DFT results

* MnFePdNi [P2/m]: PBEsol+SOC (remark: not the ground state) N(E) within ~0.2 eV of EF 0.843 states/eV per atom, highest spin magnetic moment among all atomic sites 3.346 Bohr magnetons, largest single-atom μ_orb (magnitude) 0.060 Bohr magnetons
* RuCo7 [P-6m2]: r2SCAN meta-GGA cell volume per atom 11.2 A^3/atom